According to PBE, orthorhombic calcium selenite (CaSeO3) in Pnma, #62 has a calculated E_gap of 4.18 eV.

According to r2SCAN, orthorhombic scandium sesquisulfide (Sc2S3) in Pnma, #62 has an E_f of -2.08 eV/atom. Measurements on Sc2S3 (Fddd) find a formation enthalpy of -1171.5 kJ/mol (298 K).